Computed values

crystal & symmetry & method & remark & result \\
\hline
CsK3Zn2H8 & P-3m1 & HSE06 & - & calculated E$_g$^dir 3.81 eV; calculated band gap with SOC 3.81 eV \\
Pb2RhF7 & P21/c & HSE06 & - & calculated E$_g$^dir 3.91 eV; calculated band gap with SOC 3.79 eV; calculated spin-orbit-corrected direct band-gap energy 3.79 eV \\
CrTi(PO$_4$)$_3$ & P1 & HSE06 & - & calculated E$_g$^dir 1.04 eV \\
francium potassium antimonide (FrK$_2$Sb) & Fm-3m & HSE06 & - & calculated E$_g$^dir 1.41 eV; calculated band gap with SOC 1.20 eV; calculated spin-orbit-corrected direct band-gap energy 1.20 eV \\
potassium magnesium plutonium oxide (K$_3$MgPu$_2$O$_9$) & P-3m1 & r²SCAN & - & calculated E$_g$^dir 0.70 eV; calculated band gap with SOC 0.41 eV \\
niobium vanadium sulfide (NbVS$_4$) & Cmm2 & HSE06 & - & calculated E$_g$^dir 1.12 eV \\
LiCuHfSeS$_2$ & Cmcm & HSE06 & - & calculated E$_g$^dir 1.06 eV; calculated band gap with SOC 1.05 eV; calculated spin-orbit-corrected direct band-gap energy 1.05 eV \\
Tl3Sc3USe8 & R-3m & HSE06 & - & calculated E$_g$^dir 1.62 eV \\
TlBa2NbO6 & I4/m & HSE06 & - & calculated E$_g$^dir 3.76 eV; calculated band gap with SOC 3.52 eV; calculated spin-orbit-corrected direct band-gap energy 3.78 eV \\
Rb3KNp2Te6 & C2/m & HSE06 & - & calculated E$_g$^dir 1.04 eV \\
KY(SO4)2 & R-3 & HSE06 & - & calculated E$_g$^dir 7.79 eV; calculated band gap with SOC 7.68 eV \\
holmium platinum fluoride (HoPtF$_7$) & P2$_1$/c & HSE06 & 4f levels left out & calculated E$_g$^dir 4.62 eV; calculated band gap with SOC 4.43 eV; calculated spin-orbit-corrected direct band-gap energy 4.43 eV \\
strontium yttrium copper sulfide (SrYCuS$_3$) & Pnma & HSE06 & - & calculated E$_g$^dir 2.24 eV; calculated band gap with SOC 2.24 eV \\
calcium lead sulfide (CaPb$_4$S$_5$) & Immm & HSE06 & - & calculated E$_g$^dir 1.37 eV; calculated band gap with SOC 0.80 eV; calculated spin-orbit-corrected direct band-gap energy 0.80 eV \\
lithium chromium technetium oxide (Li$_2$CrTc$_3$O$_8$) & R3m & HSE06 & - & calculated E$_g$^dir 0.95 eV \\
Ce$_3$ScO$_4$Br$_4$ & Amm2 & HSE06 & - & calculated E$_g$^dir 3.41 eV \\